According to DFT-PBEsol, the Ge(111) surface (13.3 Å film, hydrogen-capped) has a calculated Eg^dir of 0.188 eV.